Calculated properties

Formula  Space group  Functional  Result
Sr2ZnSbBi  Pmmn  PET-OMAD-S+D3(BJ) (machine-learned potential)  lowest q = 0 optical phonon frequency ν_opt (minus sign if imaginary) 31.96 cm-1
Cu2SiS3  Cmc21  HSE  formation energy per atom -0.58 eV per atom